* amorphous SiO2 with 4.1 OH per 100 Å² of surface, inhibitor layer of hexamethyldisilazane (bound by SiMe3(NHSiMe3) + H* → SiC3H9* + SiC3H11N), 1.45 nm² periodic slab model: optB88-vdW//r2SCAN+rVV10 (remark: r2SCAN+rVV10 missed its lab check on layers' densities and losses; one patch of a glass that a learned potential made; the slab has a lower form) saturation density of molecules, until sites are exhausted or further molecules bind over 0.5 eV more weakly than the first 2.8 molecules per nm²
* otherwise H-covered 4H-SiC(000-1) with bilayer steps, reaction H(g) + Cl* → HCl(g) (abstraction by a radical) at a surface Si atom at a step's edge, a neighbouring Si bears H, 2.62 nm² cell: transition-state theory on ωB97M-V//r2SCAN+rVV10 with a CCSD(T) cluster correction (remark: r2SCAN+rVV10 missed its lab check on barriers) decadic logarithm of the rate per available site in 1/s, from the gas phase over the barrier, at 1 Torr and 1100 °C 2.6, decadic logarithm of the rate per available site in 1/s, from the gas phase over the barrier, at 1 Torr and 1350 °C 3.1, decadic logarithm of the rate per available site in 1/s, from the gas phase over the barrier, at 1 Torr and 1600 °C 3.4
* oxygen vacancy in amorphous indium–gallium oxide (In:Ga atomic ratio 1:5), sample #5, 180 atoms: r²SCAN (remark: a learned potential made the glass; not checked against measurements) mean O-site energy relative to the most stable form identified, over all O sites, +2 charge state, local relaxations only 1.81 eV, energy standard deviation over every O site, q = +2, local relaxation only 0.62 eV
* sinoite (disilicon dinitride oxide), substitutional Re on the Si site (ReSi): G0W0 from r2SCAN + r2SCAN relaxation energies (remark: spin-orbit coupling matters here, and is left out; less sure for a partly filled d or f shell; the host's gap may be too narrow; not converged with the cell's size; not checked against measurements) (0/2-) transition level above the valence band 5.14 eV